Calculated properties

According to transition-state theory on optB88-vdW//r2SCAN+rVV10 (no better than guessing on published processes), the initial uptake of bis(ethylcyclopentadienyl)ruthenium after the inhibitor 3-hexyne (100 Pa; a layer with a one-molecule gap in each cell wherever it stays) on bare Ru(0001) versus amorphous Al2O3 with 7.2 OH per nm² (precursor at 10 Pa) (remark: r2SCAN+rVV10 missed its lab check on sticking probabilities; first steps on ideal surfaces, not a film's selectivity; one patch of a glass that a learned potential made; the slab has a lower form; this approach missed its lab check on selectivity; uptake on Ru(0001) is rough) has a log10 uptake rate on Ru(0001) minus log10 uptake rate on Al2O3 at 250 °C of 6.7 and a log10 uptake rate on Ru(0001) minus log10 uptake rate on Al2O3 at 350 °C of 5.7.